First-principles data

Task: estimate the MACE-MPA-0 (machine-learned potential) result for Te incorporated on the Cl sublattice in cesium hafnium chloride in Fm-3m (1 in 24).
Answer: substitution energy 2.87 eV

Q: What does DFT-PBE give for a two-dimensional structure of GeS4Sn?
A: The calculated widest gap near the Fermi level is 1.211 eV and the calculated gap between filled and empty levels is 1.211 eV.

Task: estimate the DFT (LDA) result for a neutral Hf vacancy defect in Ba2HfO6Zr in P4/mmm (40-atom cell) (remark: doubtful: the moment doesn't fit the electron count, so bands are partly filled on this k-mesh).
Answer: net spin moment of the cell 3.748 μB and largest spin moment on one atom 0.273 μB

Q: What does DFT-PBEsol give for In3Ga3SbP5 in P31m?
A: The hole mass (harmonic mean over directions) is 0.157 m_e and the energy of mixing from InGaSb2 and InGaP2 in the P3m1 structure is -5.818 meV/atom.

Task: estimate the DFT-r2SCAN result for Na incorporated on the Hf sublattice in C3HfTi2 in P-3m1 (1 in 4).
Answer: substitution energy 7.34 eV

Q: What does DFT-PBE give for Ag2ZnSnO4 in C2/m (remark: doubtful: the gap is so narrow that the bands may be inverted)?
A: The mean electron mass is 0.28 m_e.

Q: What does PBE+D3(BJ) give for a two-dimensional structure of Hf2Se3Te3Zr in Cm (2 layers)?
A: The density of states within about 0.2 eV of the Fermi level is 0.185 states/eV per atom.

Task: estimate the WC result for the (110) facet of full-Heusler AlCo2Cr (4.0 Å film).
Answer: net moment 0.00 μB/atom